{"compound": "bixbyite In2O3", "space_group": "Ia-3", "system": "N on O's site next to interstitial H, net spin 1 μB at charge +1 and 0 μB at charge 0, in a metastable form at charge +1", "method": "HISS", "remark": "one charge is never the lowest (negative U); the host also self-traps holes; such barriers missed their lab check, and real ones can be far lower", "Eb,p (classical, CC diagram, q = 0 before capture) [eV]": 0.03, "Marcus barrier for valence-band hole capture by the 0 charge state [eV]": 0.01}
{"compound": "4H-silicon carbide", "system": "fluorine–silicon defect pair (F_i–Si_C), hexagonal C site, spin moment 1 μB in charge state 0 and 0 μB in charge state -1", "method": "HSE06", "remark": "one charge is never the lowest (negative U); from an extrapolated curve; such barriers missed their lab check, and real ones can be far lower", "Eb,p (classical, CC diagram, q = -1 before capture) [eV]": 0.28}
{"compound": "wurtzite gallium nitride", "system": "hydrogen–manganese defect pair (H_i–Mn_Ga), spin magnetic moments of 4 and 5 μB in charge states +1 and 0, respectively", "method": "DD-r2SCAN", "remark": "from an extrapolated curve; such barriers missed their lab check, and real ones can be far lower", "Eb,p (classical, CC diagram, q = 0 before capture) [eV]": 0.15}
{"compound": "β-Si3N4", "space_group": "P63/m", "system": "Al on Si's site next to a vacancy of N, on the N site with 3 Si neighbours at a mean 1.73 Å, net spin 1 μB at charge +1 and 0 μB at charge 0", "method": "HSE06", "remark": "one charge is never the lowest (negative U); from an extrapolated curve; such barriers missed their lab check, and real ones can be far lower", "classical activation energy for electron capture at charge +1, from the CC diagram [eV]": 2.20, "Marcus barrier for valence-band hole capture by the 0 charge state [eV]": 0.16}
{"compound": "HZO (HfZrO4)", "space_group": "Pc", "system": "hydrogen–vacancy defect pair (H_i–V_O), O position, neighbour shell 1 Hf + 2 Zr averaging 2.11 Å, spin moment 0 μB at q = -1, 1 μB at q = -2, metastable at q = -1", "method": "HSE06", "remark": "such barriers missed their lab check, and real ones can be far lower", "classical activation energy for electron capture at charge -1, from the CC diagram [eV]": 0.03, "ΔEb for e⁻ capture (Marcus), initial charge state -1 [eV]": 0.03}
{"compound": "wurtzite AlN", "space_group": "P63mc", "system": "As on Al's site, net spin 1 μB at charge -3 and 0 μB at charge -4", "method": "r²SCAN", "remark": "one charge is never the lowest (negative U); an unsure charge correction; one charge would lose its carrier to a band; such barriers missed their lab check, and real ones can be far lower", "classical activation energy for electron capture at charge -3, from the CC diagram [eV]": 0.27, "ΔEb for e⁻ capture (Marcus), initial charge state -3 [eV]": 0.27}
{"compound": "diamond cubic silicon", "space_group": "Fd-3m", "system": "nitrogen–carbon defect pair (N_i–C_Si), spin magnetic moments of 0 and 1 μB in charge states +1 and 0, respectively", "method": "HSE06", "remark": "the carrier changes its orbital on the way; such barriers missed their lab check, and real ones can be far lower", "Eb,p (classical, CC diagram, q = 0 before capture) [eV]": 0.07, "Marcus barrier for valence-band hole capture by the 0 charge state [eV]": 0.07}
{"compound": "zinc-blende gallium arsenide", "space_group": "F-43m", "system": "molybdenum interstitial, spin magnetic moments of 1 and 0 μB in charge states +1 and 0, respectively", "method": "r²SCAN", "remark": "such barriers missed their lab check, and real ones can be far lower", "classical activation energy for electron capture at charge +1, from the CC diagram [eV]": 0.06, "ΔEb for e⁻ capture (Marcus), initial charge state +1 [eV]": 0.05, "Marcus barrier for valence-band hole capture by the 0 charge state [eV]": 0.36}
{"compound": "wurtzite zinc oxide", "space_group": "P6_3mc", "system": "vacancy–silver defect pair (V_O–Ag_Zn), spin magnetic moments of 0 and 1 μB in charge states +1 and 0, respectively", "method": "r²SCAN", "remark": "one charge is never the lowest (negative U); such barriers missed their lab check, and real ones can be far lower", "classical activation energy for electron capture at charge +1, from the CC diagram [eV]": 0.02, "ΔEb for e⁻ capture (Marcus), initial charge state +1 [eV]": 0.01, "Eb,p (classical, CC diagram, q = 0 before capture) [eV]": 0.00, "Marcus barrier for valence-band hole capture by the 0 charge state [eV]": 0.01}
{"compound": "beta-gallium oxide", "space_group": "C2/m", "system": "hydrogen–sulfur defect pair (H_i–S_O), O site with Ga coordination number 3 and average bond distance 1.91 Å, supercell moment 1 μB for charge +2, 0 μB for charge +1", "method": "HSE06", "remark": "one charge is never the lowest (negative U); the pair isn't bound at some charges; the host also self-traps holes; such barriers missed their lab check, and real ones can be far lower", "Eb,p (classical, CC diagram, q = +1 before capture) [eV]": 0.01, "Marcus barrier for valence-band hole capture by the +1 charge state [eV]": 0.02}
{"compound": "rutile (titanium dioxide)", "system": "iridium on the titanium site, spin magnetic moments of 3 and 2 μB in charge states +2 and +1, respectively", "method": "r²SCAN", "remark": "depends on the cell's size; from an extrapolated curve; such barriers missed their lab check, and real ones can be far lower", "classical activation energy for electron capture at charge +2, from the CC diagram [eV]": 0.29}